Simulation summary

With PBE, we obtain for palladium monosilicide (space group No. 198) an energy of formation of -0.36 eV/atom. In the lab, PdSi (Pnma) shows a formation enthalpy of -54 kJ/mol, or -0.28 eV/atom.
With PET-OMAD-S (machine-learned potential), we obtain for a neutral Ga-on-Sb antisite (Ga_Sb) in Ga₃InSb₄ (space group No. 215) (32-atom simulation cell, with respect to the elemental phases) a defect formation energy of 1.17 eV.
With HSE03, we obtain for Na3InCo2O6 (space group C2/m) a computed band gap of 3.73 eV.
With PBEsol, we obtain for the (110) surface of NbAs (space group I41md) (7.3 Å film) a mean distance to the nearest neighbour of 2.535 Å, a distance between the film's outermost nuclei of 6.348 Å and a shortest distance between two atoms of 2.462 Å.
Calculations on spinel MgIn2O4 (space group Fd-3m) with MACE-MPA-0+D3(BJ) (machine-learned potential) yield an energy of formation of -2.10 eV/atom.
Calculations on Cu3AgO2 (space group R-3m) with LDA yield a bulk modulus of 104 GPa.
With r2SCAN, we obtain for a vanadium-on-Ti substitution in lanthanum dititanate pyrochlore (1 of 8 replaced) a net spin moment of the cell of 1 μB and a largest spin moment on one atom of 0.807 μB.
Calculations on a (010) slab of MnCd₂S₃ (space group No. 44) (d_slab = 6.0 Å) with PBEsol yield a mean distance to the nearest neighbour of 2.406 Å, a distance between the film's outermost nuclei of 4.150 Å and a shortest distance between two atoms of 2.376 Å.
With PBE, we obtain for a (110) slab of body-centered cubic molybdenum (d_slab = 11.2 Å) a density of states within about 0.2 eV of the Fermi level of 0.833 states/eV per atom.
Calculations on a neutral P monovacancy (V_P) in AlGaPSb (space group No. 156) (supercell of 36 atoms) with PBEsol yield a computed gap between filled and empty levels of 0.000 eV.
With MACE-MPA-0 (machine-learned potential), we obtain for the (001) surface of Fe (space group Fm-3m) (3.4 Å film) a surface energy of 2.15 J/m2. In the lab, Fe (Im-3m) shows a mean surface energy of 2.1 J/m² (generally measured just below the melting point).
Calculations on BiCa₄SbO (space group No. 63) with PBE yield an energy of formation of -1.58 eV/atom.